Calculated properties

According to r2SCAN+rVV10, wurtzite AlN doped with 25% Cr on the cation sites (cell and ions relaxed to zero stress, single Al₃₆Cr₁₂N₄₈ SQS cell) (remark: not checked against measurements) has a lattice constant a of 3.156 Å and a unit-cell edge c of 4.923 Å.